{"formula": "cyclo[C(CH2CH3)CH2CH2CH2CH2] adsorbed on Al-terminated Ni2Al3(10-11)", "xc": "rev-vdW-DF2", "Bader charge on the adsorbate (net) [e]": -0.81, "adsorption-induced work function change at a coverage of one adsorbate per 1.21 nm² [eV]": -0.23, "highest harmonic vibrational frequency of the adsorbate [1/cm]": 3008}
{"formula": "Ti at the Cu(111)/Ta-terminated rock-salt TaN(111) coincidence interface", "case": "1 solute per 0.72 nm², 13:9 surface unit cell match, twist angle 13.9°, TaN strain -2.3% and -2.3%", "xc": "r²SCAN", "remark": "this method missed its lab check; an idealized interface, with no sites tried inside the TaN; the partner has distorted; the conductor would break within itself first", "Δ(2γ_int) per solute atom in the Rice-Wang model, solute on the Cu fracture surface (negative = embrittling) [eV]": 0.25, "change in ideal work of separation per area, solute remaining on the Cu surface [J m-2]": 0.06}
{"formula": "Cl on an interfacial Si site (coincidence interface, Si-terminated NiSi2(111) / Ta-terminated WC-type TaN(0001))", "case": "Si replaced by a solute atom 2.7 Å from the interface, coverage one solute per 0.88 nm², 7 and 12 surface cells matched, relative rotation 10.9°, TaN strained -1% and -1%", "xc": "r²SCAN", "remark": "not checked against measurements; an idealized interface, with no sites tried inside the TaN; the solute relaxes over 1 Å off that site", "E_seg relative to a substitutional site in bulk NiSi2 (negative if bound) [eV]": -0.93}
{"formula": "O vacancy near the interface of SiO2 on Si0.75Ge0.25(110) at the in-plane lattice constant of Si", "case": "0.1 Å into the Si0.75Ge0.25 from interface 1, total charge +1, reaction: Si-H-Si → Si-Si + H on a nearby anion", "xc": "r2SCAN + harmonic transition-state theory", "remark": "one path at one site in one model; the products have a lower arrangement; only H's modes are counted; no tunnelling; not checked against measurements", "deuterium kinetic isotope effect (kH/kD) for the backward reaction at 125 °C": 4.9, "deuterium kinetic isotope effect (kH/kD) for the backward reaction at 400 °C": 2.6}